r2SCAN+rVV10 gives Bi at the Se position (BiSe) in monoclinic As2Se3 [P2_1/c] (Wyckoff position 4e, coordinated by 2 As at 2.45 Å on average) a distance from the Bi atom to its nearest neighbour, Se (charge +3) of 2.81 Å, a displacement of the Bi atom from the lattice site (charge +3) of 0.94 Å, a distance from the Bi atom to its nearest neighbour, As (charge +2) of 2.83 Å, a displacement of the Bi atom from the lattice site (charge +2) of 0.71 Å, a distance from the Bi atom to its nearest neighbour, As (charge +1) of 2.83 Å and a displacement of the Bi atom from the lattice site (charge +1) of 0.66 Å.